Co2PtPd2Ni3 (Pmm2), +4.5% shear strain between [001] and [100] | PBEsol | net magnetic moment μ 0.9 μB/atom
zinc iron silicide Zn2FeSi (#225), at a pressure of 12 GPa | LDA | net magnetic moment μ 0.1 μB/atom
strontium calcium manganese oxide SrCaMn2O5 (#47) | PBE | net magnetic moment μ 0.8 μB/atom
intermetallic EuCo4Ni5In2 (#127) | PBE+U | net magnetic moment μ 0.1 μB/atom